Q: What does HSE06 give for calcium tungsten nitride (CaWN2) (space group P6_3/mmc)?
A: The calculated smallest direct band-gap energy Eg,dir is 1.68 eV.

Task: estimate the HSE06 result for potassium manganese arsenide (KMnAs) (space group P4/nmm).
Answer: calculated smallest direct band-gap energy Eg,dir 1.79 eV

Q: What does r2SCAN give for BiSrBaKO5 (space group Cc)?
A: The calculated smallest direct band-gap energy Eg,dir is 1.51 eV.

Task: estimate the HSE06 result for Bi4IrTeI (space group C2/m).
Answer: calculated smallest direct band-gap energy Eg,dir 0.40 eV

Task: estimate the HSE06 result for barium copper niobium selenide (BaCuNbSe4) (space group C2).
Answer: calculated smallest direct band-gap energy Eg,dir 2.53 eV

Task: estimate the HSE06 result for sodium silver sulfide (NaAgS) (space group P4/nmm).
Answer: calculated smallest direct band-gap energy Eg,dir 1.30 eV

Q: What does HSE06 give for sodium hexabromoplatinate (space group P-31m)?
A: The calculated smallest direct band-gap energy Eg,dir is 2.29 eV.

Task: estimate the HSE06 result for LiBeP (space group P63mc).
Answer: calculated smallest direct band-gap energy Eg,dir 2.59 eV

Task: estimate the HSE06 result for rubidium tin antimonide (RbSnSb) (space group Imm2).
Answer: calculated smallest direct band-gap energy Eg,dir 0.98 eV

Task: estimate the PBE result for KNa2CuGe4 (space group Pmmn).
Answer: calculated smallest direct band-gap energy Eg,dir 0.70 eV

Task: estimate the r2SCAN+U result for sodium lutetium iron oxide (Na4Lu3FeO8) (space group C2/m).
Answer: calculated smallest direct band-gap energy Eg,dir 2.72 eV

Task: estimate the r2SCAN result for rubidium barium sulfide (Rb4BaS3) (space group Imm2).
Answer: calculated smallest direct band-gap energy Eg,dir 2.53 eV

Q: What does r2SCAN give for calcium manganese arsenide (CaMn2As2) (space group I4/mmm)?
A: The calculated smallest direct band-gap energy Eg,dir is 0.87 eV.

Q: What does r2SCANh give for RbMg8Se8Br (space group Imm2)?
A: The calculated smallest direct band-gap energy Eg,dir is 3.58 eV, the density ρ is 3.23 g/cm^3 and the energy above the convex hull of competing phases is 72 meV atom⁻¹.

Q: What does HSE06 give for calcium magnesium carbonate (space group R32)?
A: The calculated smallest direct band-gap energy Eg,dir is 7.34 eV, the density ρ is 2.79 g/cm^3 and the energy above the convex hull of competing phases is 42 meV atom⁻¹.
When CaMg(CO3)2 (dolomite, R-3) is measured, the density is 2.85 g/cm³ (specific gravity).

Task: estimate the HSE06 result for NbBr2Cl2 (space group Immm).
Answer: calculated smallest direct band-gap energy Eg,dir 2.04 eV